Calculated properties

| compound | symmetry | case | functional | remark | result |
|---|---|---|---|---|---|
| TiN (titanium nitride) | Fm-3m | C adatom on the (100) surface, (501) vicinal without reconstruction, 10.5 Å wide terraces separated by steps running along [010], C–C spacing 8.4 Å parallel to the steps | r²SCAN+rVV10 on rescaled PBEsol geometries | this method missed its lab check; a single point with large forces left, so relaxing it would change the energy; the surface rearranges with the guest at the step, so a lower structure may exist | energetic preference for the best step site over the best terrace site (positive for accumulation at steps) 1.10 eV; step energy change Δβ per unit length (C moved from terrace to step) -130 meV/Å; log₁₀(θ_step/θ_terrace) for the most favorable step and terrace sites in the dilute Boltzmann limit at 25 °C 18.7; log₁₀(θ_step/θ_terrace) for the most favorable step and terrace sites in the dilute Boltzmann limit at 200 °C 11.8; log₁₀(θ_step/θ_terrace) for the most favorable step and terrace sites in the dilute Boltzmann limit at 400 °C 8.3 |
| Rh (rhodium) | Fm-3m | Ag impurity on the (111) surface, unreconstructed vicinal (332) surface, close-packed B-type steps (triangular microfacet), terrace width 12.3 Å, one Ag atom per 8.0 Å of step length | GGA-PBEsol | the same calculation in r2SCAN+rVV10 missed its lab check | energetic preference for the best step site over the best terrace site (positive for accumulation at steps) 0.38 eV; step energy change Δβ per unit length (Ag moved from terrace to step) -47 meV/Å; log₁₀(θ_step/θ_terrace) for the most favorable step and terrace sites in the dilute Boltzmann limit at 25 °C 6.3; log₁₀(θ_step/θ_terrace) for the most favorable step and terrace sites in the dilute Boltzmann limit at 200 °C 4.0; log₁₀(θ_step/θ_terrace) for the most favorable step and terrace sites in the dilute Boltzmann limit at 400 °C 2.8 |
| Mo (molybdenum) | Im-3m | Pt impurity on the (110) surface, (5 4 -1) vicinal without reconstruction, 11.5 Å wide terraces separated by steps running along [1-11], Pt–Pt spacing 8.1 Å parallel to the steps | r²SCAN+rVV10 on rescaled PBEsol geometries | this method missed its lab check | energetic preference for the best step site over the best terrace site (positive for accumulation at steps) 0.25 eV; step energy change Δβ per unit length (Pt moved from terrace to step) -31 meV/Å; log₁₀(θ_step/θ_terrace) for the most favorable step and terrace sites in the dilute Boltzmann limit at 25 °C 4.2; log₁₀(θ_step/θ_terrace) for the most favorable step and terrace sites in the dilute Boltzmann limit at 200 °C 2.7; log₁₀(θ_step/θ_terrace) for the most favorable step and terrace sites in the dilute Boltzmann limit at 400 °C 1.9 |
| RuAl (ruthenium aluminide) | Pm-3m | C adatom on the (110) surface, (5 4 -1) vicinal without reconstruction, 10.9 Å wide terraces separated by steps running along [1-11], C–C spacing 10.3 Å parallel to the steps | GGA-PBEsol | the same calculation in r2SCAN+rVV10 missed its lab check | energetic preference for the best step site over the best terrace site (positive for accumulation at steps) 0.63 eV; step energy change Δβ per unit length (C moved from terrace to step) -61 meV/Å; log₁₀(θ_step/θ_terrace) for the most favorable step and terrace sites in the dilute Boltzmann limit at 25 °C 10.7; log₁₀(θ_step/θ_terrace) for the most favorable step and terrace sites in the dilute Boltzmann limit at 200 °C 6.7; log₁₀(θ_step/θ_terrace) for the most favorable step and terrace sites in the dilute Boltzmann limit at 400 °C 4.7 |
| Al (aluminum) | Fm-3m | O adatom on the (111) surface, unreconstructed vicinal (332) surface, close-packed B-type steps (triangular microfacet), terrace width 13.1 Å, one O atom per 8.5 Å of step length | r²SCAN+rVV10 on rescaled PBEsol geometries | this method missed its lab check | energetic preference for the best step site over the best terrace site (positive for accumulation at steps) -0.08 eV; step energy change Δβ per unit length (O moved from terrace to step) 9 meV/Å; log₁₀(θ_step/θ_terrace) for the most favorable step and terrace sites in the dilute Boltzmann limit at 25 °C -1.3; log₁₀(θ_step/θ_terrace) for the most favorable step and terrace sites in the dilute Boltzmann limit at 200 °C -0.8; log₁₀(θ_step/θ_terrace) for the most favorable step and terrace sites in the dilute Boltzmann limit at 400 °C -0.6 |